First-principles data

r²SCAN shifted to the HSE06 gap gives Ca₂N₂Se (space group P-1) a refractive index at 589 nm (at 20° from b) of 2.57, a refractive index at 589 nm (at 16° from c) of 3.10 and a refractive index at 589 nm (at 19° from a) of 4.15.
r2SCAN predicts that Hf₄Ni₃Pd (space group Pmm2) has a field gradient Vzz (Pd) of 13.0 ×10²¹ V/m², a field gradient's asymmetry (Pd) of 0.39, a quadrupole coupling size (Pd) of 207 MHz and a highest NQR line (Pd) of 60.3 MHz.